M06-2X run on Ge9Si in I-4, tetragonal finished: calculated smallest valence-to-conduction band gap at the same k-point = 3.451 eV